Crystal & Case & Functional & Remark & C 1s ΔBE (initial-state part, ref. mean BE inside 4H-SiC without the defect) [eV] & Screening contribution to the C 1s binding-energy shift, referenced to the average peak position inside the 4H-SiC without the defect [eV] \\
\hline
SiO₂/4H-SiC(1-100) & C atom (bonded to 1 C at 1.46 Å and 3 Si at 1.89 to 1.91 Å; bonded to the added C; 0.3 Å into the 4H-SiC from the interface) at interstitial C (charge -1; spin moment 1 μB; 1.1 Å into the amorphous SiO2 from the interface) in a stack & PBEsol ΔSCF on HSE06 geometries & atoms' shifts narrowly missed their lab check; one small model of the interface; includes a wider rearrangement of the stack; atoms move off their sites & 0.04 & 0.36 \\